Simulation summary

With RPBE ΔSCF on r²SCAN+rVV10 geometries, we obtain for a Ga atom (bonded to 3 C, and to 3 W of the surface) of intact adsorbed GaMe3 on adsorbate-free W (110) facet (at a coverage of 0.88/nm²) (remark: its lab check passed, but had no case like this; its calibration, in a metal, may not carry over; at best metastable, as a reacted form is lower) a core-level Ga 2p3/2 binding energy (from the Fermi level, calibrated to one measured line) of 1116.13 eV.
With r²SCAN ΔSCF on r²SCAN+rVV10 geometries, we obtain for a Ga atom (in ClGa; bonded to Cl, and to 2 O of the surface) of the adsorbed product of the step O-GaCl2* + H → O-GaCl* + HCl (earlier: GaCl3 monomer binds at O-H and loses Cl as HCl) on α-cristobalite SiO$_2$(101) with 4.9 Q³ silanols/nm² (at a coverage of 0.61/nm²) (remark: its lab check passed, but had no case like this; its calibration, in a metal, may not carry over; the product may have lower forms; about the mean of a spin-split line) a core-level Ga 2p3/2 binding energy (from the vacuum level of the adsorbate-free surface, calibrated to one measured line) of 1124.22 eV.
Calculations on a surface Ga atom (bonded to 2 As, and to O of the adsorbate; 1.1 Å below the adsorbate-free surface's top heavy atom) beside reacted O3 (split into O2 (on As and Ga) and O (on As and Ga)) on bare, unpassivated (110) In$_{0.5}$Ga$_{0.5}$As (at a coverage of 0.69/nm²) with r²SCAN ΔSCF on r²SCAN+rVV10 geometries (remark: its lab check passed, but had no case like this; the alloy is an ordered stand-in; its calibration, in a metal, may not carry over; other products may be lower) yield a core-level Ga 2p3/2 binding energy (from the vacuum level of the adsorbate-free surface, calibrated to one measured line) of 1122.26 eV.